Computed values

Calculations on electrons in the conduction band of zircon-type CeSiO4 with r2SCAN with spin–orbit coupling (remark: The undoped crystal's own electrons and holes change the coefficient by 10 μV/K or more up to 10¹⁸ per cm³ at 900 K, and the second set's often at heavier doping and lower temperature too. Those values hang on the gap, and on giving electrons and holes the same relaxation time. r2SCAN usually makes a gap too narrow. HSE06 gives these bands a gap of 3.09 eV; The electrons are so heavy that they may hop rather than move in bands, which the calculation assumes) yield a Seebeck coefficient at 300 K (doping 1e+18 per cm³) of -852 μV/K, a Seebeck coefficient at 300 K (doping 1e+19 per cm³) of -653 μV/K, a Seebeck coefficient at 300 K (doping 1e+20 per cm³) of -455 μV/K and a Seebeck coefficient at 300 K (doping 1e+21 per cm³) of -256 μV/K.
Calculations on valence-band holes in CuBe2GaS4 (space group I-42m) with r2SCAN with spin–orbit coupling yield a Seebeck coefficient at 300 K (doping 1e+18 per cm³) of 612 μV/K, a Seebeck coefficient at 300 K (doping 1e+19 per cm³) of 415 μV/K, a Seebeck coefficient at 300 K (doping 1e+20 per cm³) of 228 μV/K and a Seebeck coefficient at 300 K (doping 1e+21 per cm³) of 97 μV/K.
Calculations on electrons in LiCl·H2O (space group Cmcm) with HSE06 with spin–orbit coupling yield a Seebeck coefficient at 300 K (doping 1e+18 per cm³) of -396 μV/K, a Seebeck coefficient at 300 K (doping 1e+19 per cm³) of -206 μV/K and a Seebeck coefficient at 300 K (doping 1e+20 per cm³) of -65 μV/K.
With HSE06 with spin–orbit coupling, we obtain for electrons in the conduction band of Ag3AsO4 (space group P-43n) a Seebeck coefficient at 300 K (doping 1e+18 per cm³) of -348 μV/K, a Seebeck coefficient at 300 K (doping 1e+19 per cm³) of -164 μV/K and a Seebeck coefficient at 300 K (doping 1e+20 per cm³) of -46 μV/K.